We ran r²SCAN on the Sn_Sb defect in PtSrSb [P-6m2] (under +0.75% of biaxial strain in the (0001) plane (on the ordered crystal's own axes), 25% Sn) and found that its density of states within about 0.4 eV of the Fermi energy is 0.472 states/eV per atom.
When the V_S^{0} defect in wurtzite ZnS [P6_3mc] (36-atom cell, Zn-rich) is calculated with GGA-PBEsol, the defect formation energy is 2.40 eV.
When the Nb_Al^{0} defect (next to 8 Al and 4 Ti) in Al9Nb3Ti4 [P4/mmm] (32-atom cell, from the pure elements) is calculated with PET-OMAD-S (machine-learned potential), the defect formation energy is -0.53 eV.
We ran GGA-PBE on the V_O^{0} defect (site 2 of 3) in Re2PbO6 [R-3m] (27-atom cell) and found that its density of states within about 0.4 eV of the Fermi energy is 0.460 states/eV per atom.
We ran PW91 on the (001) surface of brezinaite (Cr3S4) [C2/m] (5.4 Å film) and found that its density of states within about 0.2 eV of the Fermi energy is 0.737 states/eV per atom, its spin polarization around the Fermi energy is 34.67 % and its largest on-site spin moment is 2.705 μ_B.
When the hcp Ag(0001) surface (7.3 Å film) is calculated with PBE+SOC, the workfunction is 4.52 eV. Measurements on Ag (Fm-3m) find a work function of 4.74 eV.
When a (001)-oriented slab of NbC (about 9 Å thick, with Cr for the outermost Nb) is calculated with GGA-PBE, the density of states within about 0.2 eV of the Fermi energy is 0.451 states/eV per atom, the spin polarization around the Fermi energy is 36.88 % and the largest on-site spin moment is 2.513 μ_B.
When NiRuSi4 [C2/m] is calculated with GGA-PBEsol, the shortest nearest-neighbor distance is 2.274 Å.
When D022 Al3V [I4/mmm] is calculated with PW91, the computed electronic band gap is 0.00 eV.
When the B_i^{0} defect in hcp Au (36-atom cell) is calculated with GGA-PBE, the density of states within about 0.4 eV of the Fermi energy is 0.288 states/eV per atom.
When the AlInP2(100) surface [Pmn2_1] (4.0 Å film) is calculated with HSE, the ionization energy is 6.25 eV.
When InScLa2O6 [P2_1/c] is calculated with MACE-MPA-0+D3(BJ) (machine-learned potential), the volume is 13.7 A^3/atom.
We ran revPBE on rhombohedral Ni3S2 and found that its heat of formation is -0.28 eV atom⁻¹. In experiments on it, the formation enthalpy is -47.7 kcal/mol (298 K).
We ran HSE06@PBE on a (111)-oriented slab of Rb2S (about 9 Å thick, with K for the outermost Rb) and found that its ionization energy is 4.03 eV.
We ran rev-vdW-DF2 on the Mo_Te^{0} defect in MoTaSe3Te [P3m1] (24-atom cell) and found that its density of states within about 0.4 eV of the Fermi energy is 0.251 states/eV per atom.
We ran GGA-PBEsol on the Hf3CN2(110) surface [I4/mmm] (11.4 Å film) and found that its workfunction is 2.69 eV.